Simulation summary

r²SCAN's bands with HSE06's correction to the gap (with spin-orbit coupling) run on IrAs2 in Fdd2, temperature: 300, doping: 20 finished: calculated band gap with spin-orbit coupling, negative for an overlap = 0.91 eV